Computed values

* beta-Ga2O3 (C2/m), In on Ga's site next to interstitial O, in its lowest form at each charge: HSE06 (remark: not checked against measurements) charge-state -2 relaxation volume, Fermi level pinned to the valence band edge 15.1 Å^3, ΔV_rel (q = -2, EF = EC) 0.2 Å^3, dE_f/dε_∥ ((001) biaxial strain, tension positive, charge state -2, EF = E_VBM) -199 meV/%, strain coefficient of the formation energy for uniaxial stress along [100], tension positive, charge state q = -2, EF = VBM 59 meV/%